DFT results

r²SCAN run on Zr2IrAl3 (21-30) (space group P63/mmc, hexagonal) finished: surface energy per unit area = 1.9 J m⁻²
r2SCAN+rVV10 run on Ag2HgTeBr2 (100) (space group Cmc21, orthorhombic) (remark: perhaps lowered by a distortion) finished: surface energy per unit area = 0.3 J m⁻²
r2SCAN+rVV10 run on Sr4Sb2O (103) (space group I4/mmm, tetragonal) finished: surface energy per unit area = 0.4 J m⁻²
r2SCAN+rVV10 run on Na8As2Se (100) (space group C2/m, monoclinic) finished: surface energy per unit area = 0.4 J m⁻²